compound; system; method; remark; incorporation energy (negative if favourable) [eV]
clean GaSb(110) surface; reaction N (adatom) + Sb (top layer) → N (top layer) + Sb (adatom) (incorporation of an adatom), lateral cell area of 1.58 nm²; HSE06-D3(BJ)//r²SCAN+rVV10; "not checked against measurements; includes a rearrangement of the surface"; -0.88